Computed values

We ran DFT (PBEsol) on the (0001) facet of InGaO3 (R-3) (film thickness 4.7 Å) and found that its electron affinity (EA) is 4.01 eV.

When the (0 0 1) facet of ordered Ge0.5Si0.5O2 (P21) (film thickness 14.3 Å) is calculated with PBE0@PBE, the theoretical E_g (direct) is 5.275 eV.